DFT results

perovskite BaTiO3 with 1 Mg for Ti and 2 La for Ba in 8 formula units, lowest arrangement found, stress-free, space group Cm, pseudocubic axes a ≤ b ≤ c, single domain at 0 K and fixed strain
functional: DFT (PBEsol)
remark: the same calculation in r2SCAN+rVV10 missed its lab check; functionals disagree on whether it's polar; seems to include a switch that may be irreversible; the cell is polar, so this may be a frozen ferroelectric's response
effective k value along a over ±1 MV/cm: 187
induced dipole moment per unit volume along a at 1 MV/cm (stiffer bias polarity): 12.43 μC cm⁻²
volumetric energy density on charging to 1 MV cm⁻¹ in the dielectrically stiffer sense along a: 4.64 J/cm³
polarization change ΔP along a under 1 MV/cm applied in the dielectrically softer sense: 20.57 μC cm⁻²
volumetric energy density on charging to 1 MV cm⁻¹ in the dielectrically softer sense along a: 4.63 J/cm³

stepped Ta(110) surface with a single Mg adatom at a close-packed step
functional: DFT (PBEsol)
distance to the closest Ta atom at the foot of the step: 2.84 Å
Bader partial charge at the base of the step: 1.09 e
magnitude of the Hirshfeld-partitioned spin moment at the step foot: 0.00 μB

hexagonal lanthanum oxide, N on the O site neighboring Si on the La site, charge +1, spin 1/2, on the O site with 6 La at a mean 2.73 Å, about Cs symmetry, nucleus: La with 6 O at 2.35 to 2.88 Å and 1 N at 2.75 Å, 2.75 Å from the atom with the most spin, mean of 2 alike
functional: HSE06 hybrid DFT
remark: this charge is never the stable one
net unpaired spin inside the atomic Voronoi polyhedron: -0.003 electrons
Nd↑ − Nd↓ in the atom's PAW sphere: -0.002 electrons

palladium substituting for copper at the (211) twin boundary in θ-CuAl2, one solute atom per 0.74 nm²
functional: DFT (PBEsol)
remark: not checked against measurements
change in ideal work of separation per segregant atom, Rice-Wang thermodynamic model, segregant at its most favourable site on either fracture surface (negative if embrittling): -0.01 eV

amorphous oxide of In and Ga in the atomic ratio 3:1, O atom (bonded to 4 In at 2.09 to 2.29 Å), defect-free, quenched sample 5
functional: r2SCAN meta-GGA
remark: such values missed their lab check; a learned potential made the glass
¹⁷O quadrupolar coupling constant C_Q: -1.48 MHz
EFG tensor asymmetry: 0.42

slab of Pca2_1 Hf0.5Zr0.5O2(001) in contact on both sides with the Si face of short-circuited CoSi2(001) electrodes, 8 cation planes thick, ordered alloy, fluorite-type CoSi2 strained to fit the film, abrupt single-domain model, polarization counted from cubic fluorite, with 1/2 O removed and 1/2 F added for each outermost cation at its top interface, polarized away from the top interface
functional: HSE06 band edges on the r²SCAN+rVV10 line-up
remark: this method missed its lab check; the electrode is strained by up to 5.1%
n-type SBH (polarization away from the interface): 1.61 eV
conduction-band offset from the electrode Fermi level (P toward the interface): 1.93 eV
p-type SBH (polarization away from the interface): 4.15 eV
hole Schottky barrier height with polarization pointing toward the interface: 3.83 eV

sp²-hybridized amorphous BN, reaction B-N + HCl → B-Cl + H-N of one molecule with one B-N bond, at one 1.51 Å bond picked for a low product, with the attacked B bonded to 3 N, and the leaving N to 3 B at angles of 105° and 135° to the bond
functional: PBE0-D3(BJ) on r²SCAN+rVV10 geometries
remark: the same calculation in r2SCAN+rVV10 missed its lab check on reaction energies; the glass is a bond-switching model; the molecule splits at another bond first
ΔrE relative to the infinitely separated molecule and glass, negative if exoergic: -2.64 eV

2H-tungsten diselenide, Cl on the Se site neighboring Cl on the Se site, 2H polytype, at the measured lattice, charge -1, C2v but nearly D3h symmetry
functional: RPBE
average distance between the other chlorine atom of the defect pair and 3 neighboring tungsten atoms: 2.563 Å
mean Cl–W distance (one Cl of the defect pair to 3 W neighbours): 2.562 Å